First-principles data

BEEF-vdW gives a S(O) center (site 2 of 2) in Mg5VO6 [C2/m] (site fraction 1/18) a net spin moment of the cell of 9 μB and a largest spin moment on one atom of 2.600 μB.

HSE06 hybrid DFT gives FrRbK2Br2Cl2 [P2/m] an energy of formation of -1.96 eV per atom.

HSE06 hybrid DFT gives the (100) facet of Mg4Rh3Cu [I4/mmm] (6.6 Å slab) a work function of 4.28 eV.

HSE12s predicts that the (001) facet of BaMgAg [Pnma] (4.5 Å slab) has a calculated band gap of 0.00 eV.

r2SCAN meta-GGA predicts that a neutral Zr vacancy (site 1 of 2) in Zr3Pt4Sb4 [I-42m] (33-atom cell, from the pure elements) has a defect formation energy of 4.99 eV.

HSE06 hybrid DFT gives Ni3Pt5Si8Ge8 [I4/mmm] a calculated band gap of 0.00 eV.

r2SCAN meta-GGA predicts that the (001) surface of HfPtGe [Pnma] (19.1 Å film) has a surface energy of 2.15 J/m².

HISS+SOC predicts that the (100) facet of In3BiSe [P21/m] (13.0 Å slab) (remark: doubtful: it includes the strain energy of another functional's geometry) has a surface energy of 0.42 J/m².

GGA-PBEsol gives an As(O) center (site 2 of 3) in double perovskite Ca3TeO6 (site fraction 1/24) a substitution energy of 6.84 eV.

GGA-PBEsol predicts that the (11-20) facet of LaRuSbO6 [P312] (5.3 Å slab) has an ionization potential of 5.43 eV.

DD-RSH-CAM gives a Sb(P) center in ordered AlP0.25As0.75 [I-42m] (site fraction 1/5) a calculated widest gap near the Fermi level of 2.151 eV and a calculated gap between filled and empty levels of 2.151 eV.

r2SCAN meta-GGA gives a neutral H vacancy in monoclinic NaOH [P21/m] (24-atom cell, from the pure elements) a defect formation energy of 2.63 eV.

WC predicts that Lu substituting for Sc (site 3 of 3) in Sc5AsTe5 [C2/m] (1 in 20) has a density of states within about 0.4 eV of the Fermi level of 0.397 states/eV per atom.

GGA-PBEsol predicts that the (100) facet of NpOS [P4/nmm] (5.6 Å slab) (remark: doubtful) has a density of states within about 0.2 eV of the Fermi level of 2.141 states/eV per atom and a spin polarisation near the Fermi level of 100 %.

HSE06 hybrid DFT gives the (11-20) facet of ordered Sr0.5Ca0.5AuZn [P-3m1] (4.5 Å slab) a density of states within about 0.2 eV of the Fermi level of 0.577 states/eV per atom.

PET-OMat-S (machine-learned potential) gives a Fe(Ru) center in full-Heusler VRu2Ga (site fraction 1/16) a substitution energy of 0.45 eV.

OFR2 predicts that Ta7Mo [I4/mmm] has a density of states within about 0.2 eV of the Fermi level of 1.218 states/eV per atom.

r2SCAN+SOC gives the (11-20) surface of HfTa2MoC3 [R3m] (7.8 Å film) a density of states within about 0.2 eV of the Fermi level of 0.537 states/eV per atom.

HSE06 hybrid DFT gives a (001) surface slab of CsAuTe (about 14 Å thick, with sodium in place of the outermost cesium) a calculated band gap of 1.55 eV.

rMS-RPBEl gives a Te(Se) center (site 1 of 3) in ordered NbMoS2.5Se1.5 [P1] (site fraction 1/6) a density of states within about 0.4 eV of the Fermi level of 0.555 states/eV per atom.

HSE06 hybrid DFT gives YAg2Al2 [P4/nmm] (remark: doubtful: it includes the strain energy of another functional's geometry) an energy of formation of -0.35 eV per atom.

rev-vdW-DF2 predicts that GeSSe [P21/c] has a hole mass (harmonic mean over directions) of 0.535 m_e.

GW (G0W0@r2SCAN) predicts that an As(O) center (site 2 of 3) in ZnSO4 [Pnma] (with 6.25% arsenic) has a calculated gap between filled and empty levels of 3.006 eV.

HSE06 hybrid DFT gives the (110) facet of ordered Hf0.8Zr0.2Co [P4/mmm] (6.6 Å slab) (remark: doubtful) a work function of 4.04 eV.